DFT results

PBEsol on r2SCAN+rVV10 geometries predicts that rutile TiO2 with 3 Ga for Ti and 1 interstitial Ga in 12 formula units (lowest arrangement found, stress-free, space group P1, the ideal rutile cell's axes a ≤ b) (remark: not checked against measurements; the rutile cell can't hold a distortion that may lower it) has a mean Born effective charge Z*_aa of Ti of 5.37 e, an average Z*_bb(Ti) of 5.40 e, a mean cc component of the Born effective charge tensor of Ti of 6.61 e, a mean Born effective charge Z*_aa of Ga of 3.44 e, an average Z*_bb(Ga) of 3.63 e and a mean cc component of the Born effective charge tensor of Ga of 3.90 e. PBEsol on r2SCAN+rVV10 geometries gives a (100)-oriented TiO2/GeO2 superlattice in the rutile structure (m = 1 and n = 3 cation layers, stress σ = 0, SG P2/m, parent rutile basis) (remark: not checked against measurements) a mean Born effective charge Z*_aa of Ti of 4.31 e, an average Z*_bb(Ti) of 4.89 e, a mean cc component of the Born effective charge tensor of Ti of 7.60 e, a mean Born effective charge Z*_aa of Ge of 4.58 e, an average Z*_bb(Ge) of 4.43 e and a mean cc component of the Born effective charge tensor of Ge of 4.44 e. PBEsol on r2SCAN+rVV10 geometries gives a rutile cell of 8 TiO2 formula units with substitution of 1 In for Ti and 1 F for O (minimum-energy configuration among those examined, no residual stress, sp. gr. Cm, rutile parent-cell axes (a ≤ b)) (remark: not checked against measurements) a mean Born effective charge Z*_aa of Ti of 5.89 e, an average Z*_bb(Ti) of 5.89 e, a mean cc component of the Born effective charge tensor of Ti of 6.85 e, a mean Born effective charge Z*_aa of In of 3.70 e, an average Z*_bb(In) of 3.70 e and a mean cc component of the Born effective charge tensor of In of 4.12 e. PBEsol on r2SCAN+rVV10 geometries predicts that Si-doped rutile TiO2 (1 Si replacing Ti in 8 formula units) ((110)-oriented film, in-plane lattice fixed to that of MoO2, space group Cm (No. 8), axes as in undistorted rutile, chosen so that a ≤ b) (remark: not checked against measurements; for one orientation of the dopants) has a mean Born effective charge Z*_aa of Ti of 5.30 e, an average Z*_bb(Ti) of 5.30 e, a mean cc component of the Born effective charge tensor of Ti of 7.15 e, a mean Born effective charge Z*_aa of Si of 4.04 e, an average Z*_bb(Si) of 4.04 e and a mean cc component of the Born effective charge tensor of Si of 5.25 e. PBEsol on r2SCAN+rVV10 geometries gives rutile-type TiO2 ((111)-oriented film, pseudomorphic on MoO2, C2/c symmetry, axes of the ideal rutile cell with a ≤ b) (remark: not checked against measurements) a mean Born effective charge Z*_aa of Ti of 5.46 e, an average Z*_bb(Ti) of 5.46 e, a mean cc component of the Born effective charge tensor of Ti of 7.32 e, a mean Born effective charge Z*_aa of O of -2.73 e, an average Z*_bb(O) of -2.73 e and a mean cc component of the Born effective charge tensor of O of -3.66 e. PBEsol on r2SCAN+rVV10 geometries gives rutile TiO2 with 1 Ge for Ti in 8 formula units ((110) film at 0% biaxial strain, space group C2/m, the ideal rutile cell's axes a ≤ b) (remark: not checked against measurements; for one orientation of the dopants) a mean Born effective charge Z*_aa of Ti of 6.06 e, an average Z*_bb(Ti) of 6.06 e, a mean cc component of the Born effective charge tensor of Ti of 7.37 e, a mean Born effective charge Z*_aa of Ge of 4.86 e, an average Z*_bb(Ge) of 4.86 e and a mean cc component of the Born effective charge tensor of Ge of 5.39 e. PBEsol on r2SCAN+rVV10 geometries predicts that SrTiO3 (perovskite, 8 f.u. cell, 4 Ca in place of Sr) (+2% biaxially strained (110) film modeled by one SQS, P1 space group, pseudocubic axes chosen so that a ≤ b) (remark: not checked against measurements; for one orientation of the dopants) has a mean Born effective charge Z*_aa of Ti of 6.68 e, an average Z*_bb(Ti) of 5.75 e, a mean cc component of the Born effective charge tensor of Ti of 6.29 e, a mean Born effective charge Z*_aa of O of -3.06 e, an average Z*_bb(O) of -2.77 e and a mean cc component of the Born effective charge tensor of O of -2.95 e. PBEsol on r2SCAN+rVV10 geometries gives a rutile cell of 8 TiO2 formula units with substitution of 1 W for Ti and 2 N for O (minimum-energy configuration among those examined, no residual stress, sp. gr. Cm, rutile parent-cell axes (a ≤ b)) (remark: not checked against measurements) a mean Born effective charge Z*_aa of Ti of 6.25 e, an average Z*_bb(Ti) of 6.25 e, a mean cc component of the Born effective charge tensor of Ti of 7.52 e, a mean Born effective charge Z*_aa of W of 6.98 e, an average Z*_bb(W) of 6.98 e and a mean cc component of the Born effective charge tensor of W of 7.24 e. PBEsol on r2SCAN+rVV10 geometries gives Ruddlesden-Popper Sr2TiO4 with Ti-site Zr substitution (x = 1/4 per formula unit) (P4/m, fully optimized at zero pressure, axes referred to the Ruddlesden-Popper aristotype, a ≤ b) (remark: not checked against measurements) a mean Born effective charge Z*_aa of Ti of 6.78 e, an average Z*_bb(Ti) of 6.78 e, a mean cc component of the Born effective charge tensor of Ti of 5.16 e, a mean Born effective charge Z*_aa of O of -2.86 e, an average Z*_bb(O) of -2.86 e and a mean cc component of the Born effective charge tensor of O of -2.64 e. PBEsol on r2SCAN+rVV10 geometries predicts that TiO2 anatase ((001) film clamped to the lattice of SrVO3, space group I41/amd, the ideal anatase cell's axes a ≤ b) (remark: not checked against measurements) has a mean Born effective charge Z*_aa of Ti of 6.52 e, an average Z*_bb(Ti) of 6.52 e, a mean cc component of the Born effective charge tensor of Ti of 5.82 e, a mean Born effective charge Z*_aa of O of -3.26 e, an average Z*_bb(O) of -3.26 e and a mean cc component of the Born effective charge tensor of O of -2.91 e. PBEsol on r2SCAN+rVV10 geometries predicts that rutile TiO2 with 1 Er for Ti and 1 interstitial H in 8 formula units (lowest arrangement found, stress-free, space group P1, the ideal rutile cell's axes a ≤ b) (remark: not checked against measurements) has a mean Born effective charge Z*_aa of Ti of 5.64 e, an average Z*_bb(Ti) of 5.77 e, a mean cc component of the Born effective charge tensor of Ti of 6.73 e, a mean Born effective charge Z*_aa of Er of 4.21 e, an average Z*_bb(Er) of 4.36 e and a mean cc component of the Born effective charge tensor of Er of 5.01 e. PBEsol on r2SCAN+rVV10 geometries gives SrTiO3 (perovskite, 4 f.u. cell, 1 Zr in place of Ti) (biaxially strained (001) film, ε = -3%, space group P4, pseudo-cubic frame with a ≤ b) (remark: not checked against measurements; for one orientation of the dopants) a mean Born effective charge Z*_aa of Ti of 6.96 e, an average Z*_bb(Ti) of 6.96 e, a mean cc component of the Born effective charge tensor of Ti of 5.60 e, a mean Born effective charge Z*_aa of O of -3.11 e, an average Z*_bb(O) of -3.11 e and a mean cc component of the Born effective charge tensor of O of -2.80 e. PBEsol on r2SCAN+rVV10 geometries gives anatase TiO2 with 1 Sr for Ti and 2 F for O in 16 formula units (lowest arrangement found, stress-free, space group P-4m2, the ideal anatase cell's axes a ≤ b) (remark: not checked against measurements) a mean Born effective charge Z*_aa of Ti of 6.30 e, an average Z*_bb(Ti) of 6.30 e, a mean cc component of the Born effective charge tensor of Ti of 5.61 e, a mean Born effective charge Z*_aa of Sr of 2.49 e, an average Z*_bb(Sr) of 2.49 e and a mean cc component of the Born effective charge tensor of Sr of 2.81 e. PBEsol on r2SCAN+rVV10 geometries predicts that anatase TiO2 with 1 Sn for Ti in 8 formula units ((101) film at 0% biaxial strain, space group P-42m, the ideal anatase cell's axes) (remark: not checked against measurements) has a mean Born effective charge Z*_aa of Ti of 6.35 e, an average Z*_bb(Ti) of 6.35 e, a mean cc component of the Born effective charge tensor of Ti of 5.52 e, a mean Born effective charge Z*_aa of Sn of 4.74 e, an average Z*_bb(Sn) of 4.74 e and a mean cc component of the Born effective charge tensor of Sn of 4.82 e. PBEsol on r2SCAN+rVV10 geometries predicts that rutile-type TiO2 ((101) film at +0.5% biaxial strain, space group P1, the ideal rutile cell's axes) (remark: not checked against measurements; its symmetry isn't settled) has a mean Born effective charge Z*_aa of Ti of 6.22 e, an average Z*_bb(Ti) of 6.25 e, a mean cc component of the Born effective charge tensor of Ti of 7.67 e, a mean Born effective charge Z*_aa of O of -3.11 e, an average Z*_bb(O) of -3.12 e and a mean cc component of the Born effective charge tensor of O of -3.84 e. PBEsol on r2SCAN+rVV10 geometries predicts that anatase TiO2 with gallium replacing 3 of the titanium atoms and 1 gallium interstitial in every 16 formula units (lowest in energy of the arrangements tried, cell shape and volume relaxed, space group P1, parent anatase cell axes with a ≤ b) (remark: not checked against measurements) has a mean Born effective charge Z*_aa of Ti of 6.05 e, an average Z*_bb(Ti) of 6.07 e, a mean cc component of the Born effective charge tensor of Ti of 5.38 e, a mean Born effective charge Z*_aa of Ga of 3.70 e, an average Z*_bb(Ga) of 3.57 e and a mean cc component of the Born effective charge tensor of Ga of 3.65 e. PBEsol on r2SCAN+rVV10 geometries gives rutile-type TiO2 ((101) film strained 50% of the way to the lattice of SnO2, space group P1, the ideal rutile cell's axes) (remark: not checked against measurements; its symmetry isn't settled) a mean Born effective charge Z*_aa of Ti of 5.83 e, an average Z*_bb(Ti) of 5.85 e, a mean cc component of the Born effective charge tensor of Ti of 7.56 e, a mean Born effective charge Z*_aa of O of -2.92 e, an average Z*_bb(O) of -2.93 e and a mean cc component of the Born effective charge tensor of O of -3.78 e. PBEsol on r2SCAN+rVV10 geometries gives a rutile TiO2 supercell (12 formula units) containing 1 oxygen vacancy and 1 Be substituting for Ti (lowest-energy config. found, stress = 0, SG P1, ideal rutile axes, a ≤ b) (remark: not checked against measurements) a mean Born effective charge Z*_aa of Ti of 5.68 e, an average Z*_bb(Ti) of 5.64 e, a mean cc component of the Born effective charge tensor of Ti of 6.88 e, a mean Born effective charge Z*_aa of Be of 2.37 e, an average Z*_bb(Be) of 1.74 e and a mean cc component of the Born effective charge tensor of Be of 2.62 e. PBEsol on r2SCAN+rVV10 geometries gives the anatase polymorph of TiO2 with 2 Ga and 1 Mo incorporated substitutionally at Ti sites for every 8 formula units (minimum-energy configuration among those tried, stress σ = 0, SG Cm, ideal anatase axes a ≤ b) (remark: not checked against measurements) a mean Born effective charge Z*_aa of Ti of 6.27 e, an average Z*_bb(Ti) of 6.11 e, a mean cc component of the Born effective charge tensor of Ti of 5.39 e, a mean Born effective charge Z*_aa of Ga of 4.20 e, an average Z*_bb(Ga) of 4.32 e and a mean cc component of the Born effective charge tensor of Ga of 3.76 e. PBEsol on r2SCAN+rVV10 geometries predicts that perovskite SrTiO3 with 7 Ba for Sr in 8 formula units (one quasi-random cell, stress-free, space group R3m, pseudocubic axes a ≤ b ≤ c) (remark: not checked against measurements) has a mean Born effective charge Z*_aa of Ti of 6.31 e, an average Z*_bb(Ti) of 6.31 e, a mean cc component of the Born effective charge tensor of Ti of 6.31 e, a mean Born effective charge Z*_aa of O of -3.03 e, an average Z*_bb(O) of -3.03 e and a mean cc component of the Born effective charge tensor of O of -3.03 e. PBEsol on r2SCAN+rVV10 geometries gives a SrTiO3–SrHfO3 perovskite superlattice with (111) orientation ((m, n) = (1, 1) cation planes, stress σ = 0, SG P21/c, pc axes a ≤ b ≤ c) (remark: not checked against measurements) a mean Born effective charge Z*_aa of Ti of 6.44 e, an average Z*_bb(Ti) of 6.43 e, a mean cc component of the Born effective charge tensor of Ti of 6.43 e, a mean Born effective charge Z*_aa of O of -2.97 e, an average Z*_bb(O) of -2.99 e and a mean cc component of the Born effective charge tensor of O of -2.99 e. PBEsol on r2SCAN+rVV10 geometries gives anatase TiO2 with 1 Bi for Ti and 1 Ta for Ti in 8 formula units (lowest arrangement found, stress-free, space group P1, the ideal anatase cell's axes a ≤ b) (remark: not checked against measurements) a mean Born effective charge Z*_aa of Ti of 6.26 e, an average Z*_bb(Ti) of 6.21 e, a mean cc component of the Born effective charge tensor of Ti of 5.31 e, a mean Born effective charge Z*_aa of Bi of 4.34 e, an average Z*_bb(Bi) of 4.70 e and a mean cc component of the Born effective charge tensor of Bi of 5.01 e. PBEsol on r2SCAN+rVV10 geometries gives rutile TiO2 with 2 Mg for Ti and 4 Ta for Ti in 12 formula units (lowest arrangement found, stress-free, space group Cmmm, the ideal rutile cell's axes a ≤ b) (remark: not checked against measurements) a mean Born effective charge Z*_aa of Ti of 5.66 e, an average Z*_bb(Ti) of 5.66 e, a mean cc component of the Born effective charge tensor of Ti of 7.32 e, a mean Born effective charge Z*_aa of Mg of 2.25 e, an average Z*_bb(Mg) of 2.25 e and a mean cc component of the Born effective charge tensor of Mg of 2.59 e. PBEsol on r2SCAN+rVV10 geometries predicts that a rutile cell of 8 TiO2 formula units with substitution of 1 Gd for Ti and 1 F for O (lowest-energy config. found, stress = 0, SG P1, ideal rutile axes, a ≤ b) (remark: not checked against measurements) has a mean Born effective charge Z*_aa of Ti of 5.56 e, an average Z*_bb(Ti) of 5.60 e, a mean cc component of the Born effective charge tensor of Ti of 6.62 e, a mean Born effective charge Z*_aa of Gd of 4.34 e, an average Z*_bb(Gd) of 4.20 e and a mean cc component of the Born effective charge tensor of Gd of 5.08 e.